First-principles data

GeSSe in P21/m was studied in rVV10, where its bulk modulus K equals 38 GPa.

Within GGA-PBEsol, Ca3Se2Te in P-3m1 is found to have a bulk modulus K of 48 GPa.

V2Cu3Zn in P4/mmm was studied in PET-OMAD-S (machine-learned potential), where its bulk modulus K equals 156 GPa.

Within GGA-PBEsol, CaAl2Te4 in Cccm is found to have a bulk modulus K of 30 GPa.